Simulation summary

SbSe2, neutral Se vacancy in a sheet, 48-atom cell by MS0 → E_vac − EF 5.31 eV
Ta5Pd (101) surface (space group P4/mmm), film thickness 12.4 Å by HISS+SOC → E_vac − EF 3.68 eV
La3Pt2NiSn3, (10-10) film, about 13 Å thick (on the ordered crystal's own axes), with Lu for the outermost La by PBEsol → E_vac − EF 3.76 eV
Ru2IrSi3 (101) surface (space group P4/mmm), film thickness 8.4 Å by HSEsol → E_vac − EF 4.53 eV
MgTaGe, (001) film, about 14 Å thick (on the ordered crystal's own axes) by optB88-vdW (remark: doubtful) → E_vac − EF 3.99 eV
KRuO3 (space group R-3m), (10-11) surface, 13.4 Å film by r2SCAN → E_vac − EF 3.24 eV
MnPd4 (space group I4/m), (001) surface, 5.9 Å film by HLE17 (remark: not the ground state) → E_vac − EF 5.28 eV
In3Se2 (10-11) surface (space group R-3m), film thickness 7.0 Å by TM → E_vac − EF 4.51 eV
PdNiZnIn (110) surface (space group F-43m), film thickness 6.5 Å by PBEsol → E_vac − EF 4.69 eV
Pd4Cu3In2 (space group C2/m), (010) surface, 4.0 Å film by optB88-vdW → E_vac − EF 4.73 eV
Pt3Cu4 (100) surface (space group C2/m), film thickness 10.4 Å by HSE06 → E_vac − EF 4.68 eV
BaSr2Zn (space group P4/mmm), (110) surface, 11.2 Å film by PBEsol → E_vac − EF 2.57 eV
YScN2 (10-10) surface (space group R-3m), film thickness 6.7 Å by LDA (remark: doubtful) → E_vac − EF 3.55 eV
Ti5Nb2 (001) surface (space group C2/c), film thickness 8.0 Å by r2SCAN → E_vac − EF 3.43 eV
Li2IrSi3 (10-10) surface (space group P63/mmc), film thickness 4.3 Å by PBEsol → E_vac − EF 4.04 eV
Au6Sn2Bi (001) surface (space group C2/c), film thickness 7.0 Å by r2SCAN → E_vac − EF 4.34 eV
PdAu12In6 (0001) surface (space group R-3), film thickness 8.0 Å by optB88-vdW → E_vac − EF 4.82 eV
Ti2Ta (space group P6/mmm), (10-11) surface, 6.8 Å film by r2SCAN+SOC (remark: doubtful: a label or description may not fit the structure that was computed) → E_vac − EF 4.54 eV
LaZnAl (010) surface (space group Pnma), film thickness 9.3 Å by HISS → E_vac − EF 3.41 eV
HfNb2N (101) surface (space group P4/nmm), film thickness 9.3 Å by r2SCAN+SOC → E_vac − EF 3.88 eV
Sc5Cu4Al (110) surface (space group P4/mmm), film thickness 9.1 Å by r2SCAN → E_vac − EF 3.66 eV
La3Ru2Cu4 (010) surface (space group C2/m), film thickness 4.2 Å by r2SCAN → E_vac − EF 3.21 eV
Mg2ZrTi, (110) film, about 8 Å thick by mBEEF → E_vac − EF 3.56 eV
Ag2Sn, slab model of the (100) surface, ca. 7 Å thick, outermost tin exchanged for zirconium by HSE06 → E_vac − EF 3.52 eV